Computed values

HSE06 on r2SCAN+rVV10 geometries predicts that an unsupported 8-cation-layer Hf0.5Zr0.5O2 (001) slab cleaved from the tetragonal P42/nmc phase (indexed with a = 3.6 Å, b = 3.6 Å, c = 5.2 Å, alternating Hf/Zr layers, no adsorbates) (remark: not checked against measurements; the k-mesh can miss a band edge) has an energy from the valence band maximum to the vacuum level (average of both surfaces) of 8.34 eV, an electron affinity averaged over both surfaces of 3.16 eV and a calculated VBM–CBM gap (counting any surface states) of 5.19 eV.
r2SCAN+rVV10 gives a freestanding (111)-oriented monoclinic HfO2 (P21/c) thin film with a thickness of 5 cation layers (O → 2 F substitution, 4 per 49 Å² on each side) (remark: not checked against measurements; the k-mesh can miss a band edge) an energy from the valence band maximum to the vacuum level (average of both surfaces) of 9.99 eV, an electron affinity averaged over both surfaces of 5.30 eV and a calculated VBM–CBM gap (counting any surface states) of 4.70 eV.
one-shot HSE06 on r2SCAN+rVV10 orbitals and geometries gives a free-standing (100) film of 6 cation layers cut from rutile (P42/mnm) TiO2 (at +2% biaxial strain, bare) (remark: not checked against measurements; the k-mesh can miss a band edge) an energy from the valence band maximum to the vacuum level (average of both surfaces) of 8.51 eV.
one-shot HSE06 on r2SCAN+rVV10 orbitals and geometries predicts that an unsupported 5-cation-layer (111) slab cleaved from ferroelectric o-ZrO2 (Pca21) (c as polar axis, positive polar surface decorated with F⁻ and negative one with H⁺, areal density 1 per 46 Å² each) (remark: not checked against measurements; sensitive to the arrangement of H; the k-mesh can miss a band edge) has an ionisation potential at the positive polar surface of 8.16 eV, an ionization potential (IP) of the negative polar face of 7.03 eV, an EA (positive polar face) of 2.67 eV, an E_vac − E_CBM at the negative polar face of 1.54 eV and a calculated VBM–CBM gap (counting any surface states) of 5.49 eV.
HSE06 on r2SCAN+rVV10 geometries gives free-standing α-Ga2O3 in the corundum structure (R-3c, (11-20) slab, thickness = 2 cation layers) (5.0 x 5.0 x 13.4 Å reference cell for hkl, uncovered surfaces) (remark: this method missed its lab check; it may have no barrier to the lower form; only metastable; the k-mesh can miss a band edge) an ionization energy from the bulk VBM averaged over both surfaces of 9.04 eV.
HSE06 on r2SCAN+rVV10 geometries predicts that a freestanding (110)-oriented cubic fluorite CeO2 (Fm-3m) film 4 cation layers thick (clean surface) (remark: not checked against measurements; the k-mesh can miss a band edge) has an energy from the valence band maximum to the vacuum level (average of both surfaces) of 5.77 eV, an electron affinity averaged over both surfaces of 2.62 eV and a calculated VBM–CBM gap (counting any surface states) of 3.15 eV.
r2SCAN+rVV10 predicts that an unsupported 6-cation-layer HfO2 (101) slab cleaved from the tetragonal P42/nmc phase (indexed on a 3.6 × 3.6 × 5.2 Å cell, bare, doped with 1 La for Hf and 1 F for O per 45 Å² cell, dopants in the second cation layer) (remark: not checked against measurements; the doped film is only metastable; the k-mesh can miss a band edge) has a depth of the valence band maximum below the vacuum level of the face near the dopants of 6.74 eV, an ionization potential on the side away from the dopants of 6.33 eV, an electron affinity (EA) at the face closest to the dopants of 2.98 eV, an electron affinity (EA) at the face farther from the dopants of 2.57 eV and a calculated VBM–CBM gap (counting any surface states) of 3.77 eV.
r2SCAN+rVV10 predicts that a free-standing SnO2(110) thin film (rutile, P42/mnm, 4 cation layers) (2×1 periodicity, 2 × (oxygen exchanged for NH) on each of the two faces per 43 Å² cell) (remark: the same calculation in HSE06 missed its lab check; sensitive to the arrangement of H; the k-mesh can miss a band edge) has an ionization energy from the bulk VBM averaged over both surfaces of 6.65 eV.